Calculated properties

| formula | space group | case | functional | remark | result |
|---|---|---|---|---|---|
| the aqueous cleavage of the Si-O bond of Si(OH)F2-OSiH3 (a cluster model of SiO2) by HF2⁻ | - | 2 further explicit waters, etchant at 1 mol/L, associative path | ωB97M-V/SMD//B3LYP-D4 | this method missed its lab check | relative Gibbs energy of intermediate 3 (adduct, 25 °C, separated reactants = 0) -5.4 kJ mol⁻¹; ΔG‡ of TS4 (Si–O bond scission) measured from the separated reactants at 25 °C -0.9 kJ mol⁻¹; Gibbs free energy change from the separated reactants to the product complex at 25 °C -18.6 kJ mol⁻¹ |
| breakdown of CCCCC already adsorbed on Al/Sc-terminated Al₃Sc(111) into CCC* and C2* | - | - | rev-vdW-DF2 | the surface itself rearranges | carbon–carbon distance in the transition structure (bond being broken) 1.97 Å; imaginary frequency of the transition state (magnitude, rigid slab) 417 1/cm; q_Bader(ads) at the TS -4.88 e; ΔZPE‡ (forward) -0.06 eV |
| zinc blende aluminum monophosphide | F4̄3m | point defect Wᵢ | G0W0@r2SCAN + r2SCAN relaxation energies | a lower state may be missing; spin-orbit coupling matters here, and is left out; less sure for a partly filled d or f shell; not converged with the cell's size; not checked against measurements | (+1/0) defect level above the top of the valence band 1.53 eV |
| (101) face of alpha-cristobalite SiO₂ carrying 4.9 hydroxyls per square nanometre as single silanols | - | N atom (in C7H12NOZr; bonded to 2 C and Zr) of the adsorbed product of the step O-Zr(C5H5)(NMe2)2* + H2O → O-Zr(C5H5)(NMe2)(OH)* + HNMe2 (earlier: ZrCp(NMe2)3 binds at O-H and loses NMe2 as HNMe2), surface coverage 0.61 nm⁻² | r2SCAN ΔSCF on r2SCAN+rVV10 geometries | not checked against measurements; the product may have lower forms | ΔBE(N 1s) relative to N bound to 2 C and Zr in CpZr(NMe2)3 vapor 0.52 eV; initial-state part of the N 1s shift (relative to N bonded to 2 C and Zr in gaseous ZrCp(NMe2)3) 1.00 eV; final-state (screening) part of the N 1s shift (relative to N bonded to 2 C and Zr in gaseous ZrCp(NMe2)3) -0.48 eV |